Relaxed structures from a DFT study of Mg on Zr's site in ZrO2 (P21/c)

They can include metastable forms, forms that only their symmetry keeps from distorting, and reference structures, such as a clean host or a free molecule. Many lattices were held, and may come from another functional. Learned potentials proposed many of the starting structures, and made any amorphous part.

A supercell with the defect (1 Mg, 48 O and 23 Zr atoms), relaxed in r2SCAN:
72
Lattice="-6.0151 5.2249 5.2704 -6.0151 -5.2249 5.2704 3.43 0 10.5114" pbc="T T T"
O -3.485 0.937 3.385
O -2.862 -1.687 3.649
Mg -1.684 0.003 3.724
Zr -4.641 2.376 4.15
O -1.063 1.309 5.17
O -5.76 -1.272 5.373
O -0.717 -1.317 5.421
O -5.773 3.962 5.368
O -3.846 -3.373 5.918
O -3.918 1.742 6.072
Zr -7.267 2.806 6.416
Zr -2.175 2.82 6.354
Zr -2.111 -2.435 6.475
Zr -5.081 0.212 6.799
Zr 0.007 0.217 6.762
O -3.351 -0.878 7.036
O -6.637 -3.865 7.749
O -6.688 1.324 7.801
O -1.532 1.334 7.784
O -6.186 3.913 7.938
O -6.199 -1.331 8.012
O -1.059 -1.335 8.081
O -4.275 -4.253 8.602
O 0.844 0.953 8.619
O -9.53 0.834 8.693
O -4.348 0.928 8.683
Zr -7.778 -0.231 9.011
Zr -2.65 -0.199 9.017
Zr 2.508 -0.231 8.996
Zr -5.554 -2.856 9.41
Zr -5.617 2.455 9.403
O -8.96 -1.724 9.743
O -3.843 -1.695 9.729
O -3.888 3.575 9.745
O -7.155 1.286 10.417
O -1.969 1.281 10.411
O -6.625 -1.252 10.643
O -1.515 -1.266 10.69
O -4.72 -3.596 11.262
O 0.443 1.584 11.274
O -4.79 1.703 11.276
Zr -3.09 -2.391 11.616
Zr -3.097 2.836 11.618
Zr -11.102 0.242 12.036
Zr -5.962 0.225 12.044
Zr -0.867 0.252 12.114
O -9.372 -0.847 12.335
O -4.311 -0.926 12.383
O -4.336 4.24 12.442
O 0.622 -1.278 12.731
O -2.392 -3.894 13.012
O -2.428 1.326 13.018
O -7.513 1.348 13.072
O -7.071 -1.345 13.292
O -2.009 -1.342 13.277
O -1.952 3.866 13.263
O -5.165 0.984 13.93
Zr -8.645 -0.224 14.26
Zr -3.523 -0.218 14.284
Zr -1.283 -2.853 14.572
Zr -6.4 -2.859 14.689
Zr -6.385 2.409 14.764
O -4.72 -1.692 15.025
O -4.792 3.693 15.243
O -2.795 -3.952 15.632
O -7.95 1.27 15.67
O -2.825 1.288 15.681
O -7.525 -1.292 15.912
O -5.573 1.632 16.572
Zr -3.897 -2.407 16.893
Zr -6.821 0.185 17.304
O -5.136 -0.967 17.64

A supercell with the defect (1 Mg, 48 O and 23 Zr atoms), relaxed in HSE06:
72
Lattice="-6.0151 5.2249 5.2704 -6.0151 -5.2249 5.2704 3.43 0 10.5114" pbc="T T T"
O -3.485 0.964 3.363
O -2.886 -1.663 3.625
Mg -1.687 0.015 3.719
Zr -4.64 2.38 4.154
O -1.048 1.316 5.169
O -5.773 -1.27 5.382
O -0.72 -1.324 5.437
O -5.784 3.961 5.375
O -3.837 -3.377 5.906
O -3.907 1.725 6.055
Zr -7.271 2.803 6.413
Zr -2.177 2.822 6.353
Zr -2.11 -2.437 6.482
Zr -5.076 0.215 6.803
Zr 0.016 0.22 6.763
O -3.357 -0.89 7.052
O -6.619 -3.856 7.74
O -6.678 1.326 7.798
O -1.519 1.331 7.779
O -6.191 3.908 7.938
O -6.21 -1.326 8.021
O -1.07 -1.34 8.088
O -4.27 -4.247 8.595
O 0.848 0.958 8.611
O -9.522 0.847 8.678
O -4.339 0.938 8.67
Zr -7.782 -0.231 9.01
Zr -2.65 -0.199 9.014
Zr 2.503 -0.233 8.996
Zr -5.545 -2.854 9.412
Zr -5.613 2.452 9.407
O -3.849 -1.681 9.746
O -8.97 -1.707 9.761
O -3.896 3.585 9.761
O -7.142 1.286 10.414
O -1.96 1.283 10.407
O -6.636 -1.251 10.651
O -1.522 -1.265 10.693
O -4.712 -3.6 11.253
O 0.444 1.582 11.263
O -4.782 1.691 11.267
Zr -3.09 -2.387 11.616
Zr -3.104 2.841 11.619
Zr -11.1 0.237 12.042
Zr -5.956 0.222 12.045
Zr -0.872 0.26 12.114
O -9.381 -0.861 12.353
O -4.317 -0.937 12.398
O -4.337 4.239 12.45
O 0.613 -1.277 12.731
O -2.38 -3.891 13.009
O -2.426 1.327 13.015
O -7.505 1.344 13.065
O -7.083 -1.348 13.298
O -2.02 -1.34 13.283
O -1.962 3.869 13.269
O -5.165 0.982 13.921
Zr -8.648 -0.228 14.261
Zr -3.528 -0.219 14.284
Zr -1.283 -2.858 14.572
Zr -6.396 -2.859 14.692
Zr -6.382 2.403 14.764
O -4.726 -1.684 15.039
O -4.784 3.677 15.232
O -2.785 -3.956 15.629
O -7.94 1.27 15.665
O -2.816 1.29 15.68
O -7.536 -1.292 15.919
O -5.57 1.624 16.56
Zr -3.903 -2.404 16.893
Zr -6.818 0.187 17.305
O -5.143 -0.975 17.655

A supercell with the defect (1 Mg, 48 O and 23 Zr atoms), relaxed in PBEsol:
72
Lattice="-6.0151 5.2249 5.2704 -6.0151 -5.2249 5.2704 3.43 0 10.5114" pbc="T T T"
O -3.494 0.937 3.383
O -2.872 -1.696 3.6
Mg -1.683 0 3.723
Zr -4.645 2.371 4.154
O -1.058 1.314 5.177
O -5.76 -1.27 5.372
O -0.721 -1.317 5.427
O -5.775 3.965 5.371
O -3.843 -3.368 5.913
O -3.912 1.741 6.072
Zr -7.264 2.811 6.416
Zr -2.17 2.83 6.357
Zr -2.105 -2.434 6.483
Zr -5.08 0.219 6.802
Zr 0.006 0.225 6.767
O -3.353 -0.881 7.045
O -6.628 -3.856 7.746
O -6.686 1.324 7.803
O -1.528 1.336 7.786
O -6.184 3.91 7.937
O -6.201 -1.329 8.014
O -1.058 -1.338 8.083
O -4.276 -4.256 8.606
O 0.843 0.947 8.625
O -9.531 0.829 8.695
O -4.347 0.927 8.684
Zr -7.777 -0.236 9.011
Zr -2.647 -0.206 9.014
Zr 2.512 -0.238 8.996
Zr -5.555 -2.858 9.412
Zr -5.619 2.447 9.404
O -8.961 -1.725 9.746
O -3.847 -1.695 9.732
O -3.89 3.571 9.745
O -7.155 1.286 10.42
O -1.969 1.282 10.411
O -6.626 -1.247 10.644
O -1.518 -1.262 10.682
O -4.72 -3.589 11.267
O 0.441 1.595 11.277
O -4.79 1.706 11.278
Zr -3.087 -2.384 11.614
Zr -3.096 2.844 11.617
Zr -5.962 0.231 12.047
Zr -11.102 0.251 12.035
Zr -0.876 0.263 12.108
O -9.374 -0.844 12.337
O -4.312 -0.924 12.385
O -4.333 4.25 12.437
O 0.614 -1.265 12.7
O -2.391 -3.892 13.013
O -2.434 1.33 13.019
O -7.51 1.347 13.078
O -7.074 -1.347 13.293
O -2.009 -1.342 13.271
O -1.954 3.864 13.265
O -5.166 0.976 13.932
Zr -8.646 -0.232 14.262
Zr -3.52 -0.223 14.283
Zr -1.287 -2.858 14.567
Zr -6.401 -2.865 14.693
Zr -6.387 2.399 14.767
O -4.719 -1.694 15.025
O -4.784 3.676 15.229
O -2.795 -3.953 15.633
O -7.95 1.269 15.673
O -2.821 1.287 15.685
O -7.528 -1.29 15.913
O -5.574 1.633 16.575
Zr -3.893 -2.395 16.891
Zr -6.823 0.192 17.307
O -5.137 -0.963 17.642

A supercell with the defect (1 Mg, 48 O and 23 Zr atoms), relaxed in RPBE:
72
Lattice="-6.0151 5.2249 5.2704 -6.0151 -5.2249 5.2704 3.43 0 10.5114" pbc="T T T"
O -3.495 0.916 3.41
O -2.857 -1.711 3.648
Mg -1.678 -0.013 3.735
Zr -4.643 2.371 4.149
O -1.073 1.309 5.176
O -5.749 -1.271 5.37
O -0.716 -1.307 5.408
O -5.763 3.965 5.364
O -3.854 -3.362 5.932
O -3.929 1.763 6.093
Zr -7.261 2.812 6.414
Zr -2.17 2.824 6.355
Zr -2.108 -2.427 6.473
Zr -5.08 0.215 6.794
Zr 0.003 0.221 6.763
O -3.339 -0.86 7.013
O -6.65 -3.87 7.754
O -6.698 1.322 7.801
O -1.54 1.338 7.788
O -6.174 3.913 7.936
O -6.187 -1.334 8.007
O -1.047 -1.332 8.079
O -4.28 -4.262 8.612
O 0.846 0.954 8.625
O -9.541 0.815 8.713
O -4.355 0.917 8.696
Zr -7.777 -0.236 9.01
Zr -2.648 -0.201 9.017
Zr 2.512 -0.235 8.995
Zr -5.558 -2.861 9.408
Zr -5.62 2.449 9.397
O -8.948 -1.743 9.725
O -3.836 -1.706 9.711
O -3.885 3.567 9.728
O -7.169 1.288 10.417
O -1.977 1.28 10.413
O -6.612 -1.248 10.639
O -1.508 -1.262 10.688
O -4.721 -3.594 11.269
O 0.445 1.582 11.288
O -4.795 1.71 11.282
Zr -3.09 -2.387 11.615
Zr -3.096 2.841 11.617
Zr -11.1 0.248 12.033
Zr -5.967 0.232 12.042
Zr -0.87 0.255 12.116
O -9.358 -0.827 12.313
O -4.311 -0.921 12.372
O -4.337 4.242 12.434
O 0.623 -1.281 12.725
O -2.401 -3.894 13.012
O -2.437 1.329 13.018
O -7.521 1.354 13.077
O -7.06 -1.345 13.291
O -2.006 -1.343 13.275
O -1.946 3.862 13.26
O -5.163 0.988 13.934
Zr -8.643 -0.228 14.259
Zr -3.523 -0.221 14.285
Zr -1.286 -2.855 14.573
Zr -6.402 -2.862 14.691
Zr -6.387 2.406 14.765
O -4.72 -1.694 15.019
O -4.794 3.699 15.242
O -2.806 -3.952 15.636
O -7.957 1.269 15.672
O -2.833 1.287 15.681
O -7.517 -1.291 15.911
O -5.572 1.63 16.579
Zr -3.892 -2.405 16.895
Zr -6.822 0.188 17.303
O -5.134 -0.965 17.631
